According to ωB97M-V/C-PCM//B3LYP-D4, Si–Si cleavage through H3PO4-assisted water attack on SiF3-SiH3 (a molecular model of silicon) in aqueous solution (with 3 extra explicit water molecules and 1 M etchant, via an associative route) (remark: this method missed its lab check) has a Δ‡G at 25 °C (greatest increase from the reactants or any preceding local minimum) of 130.7 kJ mol⁻¹ and a log10 of the pseudo-first-order Eyring rate constant per bond in s⁻¹ at 25 °C and 1 mol/L etchant of -10.1.